DFT results

- Ru(0001) (clean surface), surface Ru atom (bonded to H and 9 Ru; level with the adsorbate-free surface's top heavy atom; one of 4 alike) beside reacted SiH3 (split into SiH (on Ru) and 2 × H (on Ru)), surface coverage 0.99 nm⁻²: r2SCAN on r2SCAN+rVV10 geometries (remark: other products may be lower) net Bader charge of the ruthenium atom in the ground state 0.01 e, atoms-in-molecules (AIM) charge on Ru with the core vacancy present and its charge counted -0.28 e